{"formula": "Hf3PtS8", "sg": "P2/m", "case": "sheet, 1 layer", "xc": "HSE06+D3(BJ)", "electron affinity [eV]": 4.8}
{"formula": "Cd2OSe", "sg": "I-42d", "case": "(110) surface, 7.9 Å film", "xc": "r2SCAN", "electron affinity [eV]": 4.7}
{"formula": "HfSTe", "sg": "P3m1, trigonal", "case": "freestanding sheet, 2L", "xc": "r2SCAN", "electron affinity [eV]": 4.7}
{"formula": "ZnP2", "sg": "Pna21", "case": "(100) surface, 4.6 Å film", "xc": "HISS", "electron affinity [eV]": 3.1}
{"formula": "scandium oxybromide", "case": "freestanding sheet", "xc": "PBEsol", "electron affinity [eV]": 4.0}
{"formula": "bismuth selenobromide", "sg": "P3m1, trigonal", "case": "freestanding sheet, 2L", "xc": "HSE06+D3", "remark": "doubtful", "electron affinity [eV]": 4.4}
{"formula": "TiP2S6", "sg": "R3", "case": "sheet, 2 layers", "xc": "LDA", "electron affinity [eV]": 5.2}
{"formula": "CaS2O6", "case": "Sc substituting for Ca in a sheet, 1 in 4", "xc": "PBEsol", "electron affinity [eV]": 2.5}
{"formula": "Pb4CdTe5", "sg": "C2/m", "case": "(100) surface, 7.7 Å film", "xc": "HISS", "electron affinity [eV]": 4.1}
{"formula": "RbScTe2", "sg": "R-3m", "case": "(11-20) surface, 4.3 Å film", "xc": "HISS", "electron affinity [eV]": 2.5}
{"formula": "Na2ZnPH", "sg": "P2_1/m, monoclinic", "case": "(100) facet, 12.0 Å thick layer", "xc": "HSE06", "electron affinity [eV]": 0.9}
{"formula": "AgPbSeF", "sg": "P4/nmm, tetragonal", "case": "(100) facet, 12.3 Å thick layer", "xc": "PBEsol", "electron affinity [eV]": 3.6}
{"formula": "ordered Sn0.5Ge0.25Si0.25", "sg": "P-3m1, trigonal", "case": "(10-10) facet, 7.3-Å-thick slab passivated with hydrogen", "xc": "HSE06", "remark": "doubtful", "electron affinity [eV]": 4.0}
{"formula": "strontium metasilicate", "sg": "Pna2_1, orthorhombic", "case": "(010) facet, 22.5 Å thick layer", "xc": "r2SCAN", "electron affinity [eV]": 1.2}
{"formula": "ScGaAl2O6", "sg": "P-3m1, trigonal", "case": "(10-10) facet, 5.4 Å thick layer", "xc": "r2SCAN", "electron affinity [eV]": 3.8}
{"formula": "potassium dichloroiodate", "sg": "C2/c, monoclinic", "case": "(001) facet, 17.3 Å thick layer", "xc": "SG4", "electron affinity [eV]": 3.8}
{"formula": "PtSnSe", "case": "(100) thin film, thickness ≈ 9 Å, Si substituted for the outermost Sn", "xc": "HISS", "electron affinity [eV]": 4.6}
{"formula": "ordered Hg0.75Zn0.25S", "sg": "Cm, monoclinic", "case": "(010) facet, 4.0 Å thick layer", "xc": "PBEsol", "electron affinity [eV]": 4.2}
{"formula": "CaLaCuTe3", "sg": "P2_1/m, monoclinic", "case": "(010) facet, 8.6 Å thick layer", "xc": "HSE06", "electron affinity [eV]": 3.1}
{"formula": "CaAs2", "sg": "Pnma, orthorhombic", "case": "(010) facet, 9.4 Å thick layer", "xc": "HSE06", "electron affinity [eV]": 2.8}
{"formula": "Sr2Sn", "case": "(001) thin film, thickness ≈ 10 Å, Eu substituted for the outermost Sr", "xc": "PBEsol", "electron affinity [eV]": 2.5}
{"formula": "CsScCdBr6", "sg": "P312, trigonal", "case": "(11-20) facet, 10.5 Å thick layer", "xc": "r2SCAN", "electron affinity [eV]": 3.8}
{"formula": "ordered Mg0.4Hg0.2Zn0.4Se", "sg": "R3m, rhombohedral", "case": "(11-20) facet, 6.2 Å thick layer", "xc": "HSE06", "electron affinity [eV]": 3.6}
{"formula": "Sn4PtS9Se", "sg": "Cm, monoclinic", "case": "freestanding sheet, 2L", "xc": "LDA", "remark": "doubtful", "electron affinity [eV]": 5.3}
{"formula": "K2HgTe2", "sg": "C2/m", "case": "(010) surface, 14.1 Å film", "xc": "PBEsol", "electron affinity [eV]": 3.1}
{"formula": "PbSn2SSe2", "sg": "I4/mmm, tetragonal", "case": "(110) facet, 14.8 Å thick layer", "xc": "PBEsol", "electron affinity [eV]": 3.9}
{"formula": "CsRbAuCl", "sg": "R3m", "case": "(11-20) surface, 7.2 Å film", "xc": "PBEsol", "electron affinity [eV]": 1.9}
{"formula": "Tl4ZrSe4", "sg": "C2/m, monoclinic", "case": "freestanding sheet, number of layers: 1", "xc": "HSE06", "electron affinity [eV]": 3.1}
{"formula": "BaAl2Te4", "sg": "P4/nbm", "case": "(100) surface, 4.2 Å film", "xc": "BEEF-vdW", "electron affinity [eV]": 3.4}
{"formula": "scandium thiophosphate", "case": "freestanding sheet", "xc": "BEEF-vdW", "electron affinity [eV]": 4.8}
{"formula": "hafnium(IV) nitride", "sg": "C2/m, monoclinic", "case": "(001) facet, 10.8 Å thick layer", "xc": "HSE06", "electron affinity [eV]": 3.2}
{"formula": "cotunnite-type MnF2", "sg": "Pnma", "case": "(001) surface, 3.4 Å film", "xc": "PBEsol", "remark": "not the ground state", "electron affinity [eV]": 3.3}